Simulation summary

HSE run on a regular Si-Si bond with added H and F near the interface of SiO2 on Si0.75Ge0.25(001) strained to Si, 1.6 Å into the Si0.75Ge0.25 from interface 1 (remark: one site in one model; the passivant doesn't stay bonded at the defect; the defect moves or rebonds away from this site; not checked against measurements) finished: binding energy (positive if bound) relative to a free H atom and a free F atom (charge +2 before and after) = 6.80 eV
r²SCAN run on N vacancy with added H and F near the interface of Si3N4 on Si(001), 0.1 Å into the Si from interface 1 (remark: one site in one model; not checked against measurements) finished: binding energy (positive if bound) relative to a free H atom and a free F atom (charge +1 before and after) = 9.00 eV, binding energy (positive if bound) relative to a free H atom and a free F atom (charge 0 before and after) = 8.74 eV, binding energy (positive if bound) relative to a free H atom and a free F atom (charge -1 before and after) = 8.28 eV, binding energy (positive if bound) relative to a free H atom and a free F atom (Fermi level at the VBM of Si) = 9.00 eV, binding energy (positive if bound) relative to a free H atom and a free F atom (Fermi level at mid-gap of Si) = 8.74 eV, binding energy (positive if bound) relative to a free H atom and a free F atom (Fermi level at the CBM of Si) = 8.53 eV
HSE run on O vacancy with added H and F near the interface of monoclinic HfO2(001) on amorphous SiO2, 0.7 Å into the monoclinic HfO2 from interface 1 (remark: one site in one model; not checked against measurements) finished: binding energy (positive if bound) relative to a free H atom and a free F atom (charge +2 before and after) = 8.14 eV, binding energy (positive if bound) relative to a free H atom and a free F atom (charge +1 before and after) = 6.96 eV, binding energy (positive if bound) relative to a free H atom and a free F atom (charge 0 before and after) = 9.29 eV, binding energy (positive if bound) relative to a free H atom and a free F atom (Fermi level at the VBM of monoclinic HfO2) = 8.14 eV, binding energy (positive if bound) relative to a free H atom and a free F atom (Fermi level at mid-gap of monoclinic HfO2) = 8.14 eV, binding energy (positive if bound) relative to a free H atom and a free F atom (Fermi level at the CBM of monoclinic HfO2) = 9.29 eV
HSE run on V_O+H+F near the interface of amorphous SiO2 on amorphous InGaZnO4, 2.2 Å into the amorphous InGaZnO4 from interface 1 (remark: one site in one model; a lower structure may be missing; not checked against measurements) finished: binding energy (positive if bound) relative to a free H atom and a free F atom (charge +2 before and after) = 8.07 eV, binding energy (positive if bound) relative to a free H atom and a free F atom (Fermi level at the VBM of amorphous InGaZnO4) = 8.07 eV, binding energy (positive if bound) relative to a free H atom and a free F atom (Fermi level at mid-gap of amorphous InGaZnO4) = 8.07 eV